DFT results

Calculations on AlGa₂Sb₃ (#156) with DFT-r2SCAN yield a theoretical Eg (direct) of 0.466 eV.
In experiments on InSe (rhombohedral, R3m) at ambient pressure, the smallest direct gap is 1.35 eV. With GW (G0W0@PBEsol), we obtain for γ-InSe (at 4.5 GPa) a theoretical Eg (direct) of 1.209 eV.
With AK13, we obtain for Ba2MgSb2 (Cmc21) a theoretical Eg (direct) of 1.944 eV.
With DD-r2SCANH, we obtain for HgLi₄Sb₂ (#166) a theoretical Eg (direct) of 1.699 eV.
Calculations on NbScSe₄ (#12) with SCAN yield a theoretical Eg (direct) of 0.781 eV.
With evGW0@r2SCAN, we obtain for AgNaF₂ (#194) a theoretical Eg (direct) of 5.150 eV.
With DFT-HSE06, we obtain for Mg2PAt (I-42d) a theoretical Eg (direct) of 2.404 eV.
With DD-RSH-CAM, we obtain for SnCaO₃ (#148) (+1% biaxial strain in the (0001) plane) a theoretical Eg (direct) of 6.465 eV.
Calculations on CdZnMg₂O₄ (#82) with PBEsol+D3(BJ) yield a theoretical Eg (direct) of 1.462 eV.
With DFT (LDA), we obtain for Ca₄AsSbO (#107) (+0.8% biaxial strain in the (100) plane) a theoretical Eg (direct) of 1.096 eV.
With DD-RSH-CAM, we obtain for NaK₂H₂F (#8) (+2.4% biaxial strain in the (001) plane) a theoretical Eg (direct) of 6.635 eV.
With DFT-HSE06, we obtain for InAgMg₂Se₄ (#121) (at 1 GPa) a theoretical Eg (direct) of 2.251 eV.
With r2SCAN+D3(BJ)-ATM+SOC, we obtain for AlLuCl₆ (#5) a theoretical Eg (direct) of 5.316 eV.
Experimentally, BaO (NaCl type, Fm-3m) at ambient pressure has a smallest direct gap of 3.98 eV (single crystal, 2 K, direct gap at X point). With M08-HX, we obtain for BaO (#194) (at 2 GPa) a theoretical Eg (direct) of 5.011 eV.
With ωB97X, we obtain for Te₄As₃PI₄ (#156) a theoretical Eg (direct) of 4.872 eV.
With DFT (LDA), we obtain for LiScBr4 (P2/m) a theoretical Eg (direct) of 2.034 eV.